First-principles data

Compound; Space group; Theory; Static dielectric constant
NbGd3O7; Ama2; r²SCAN, with PBEsol's ε∞; 39.7
Ta2ScCaO3N3; R3; HSE06 hybrid DFT; 64.9